First-principles data

## Fe3CrO6 (R32, rhombohedral), transition: Néel
r2SCAN+U fit to orders, Monte Carlo results
Néel temperature TN from a fit to the energies of magnetic orderings: 594 K

## RbIrTcF6 (F-43m, cubic), transition: Néel
r2SCAN fit to orders, Monte Carlo results
Néel temperature TN from a fit to the energies of magnetic orderings: 77 K